Calculated properties

## isolated system of one neutral lithium atom and one neutral chromium atom, unrestricted formalism, lowest electronic state obtained
scalar-relativistic r2SCAN results
expectation value of S² (0.3 Å apart): 0.75
expectation value of S² (0.35 Å apart): 0.75
expectation value of S² (0.4 Å apart): 0.75
expectation value of S² (0.45 Å apart): 0.75
expectation value of S² (0.5 Å apart): 0.75
expectation value of S² (0.6 Å apart): 0.75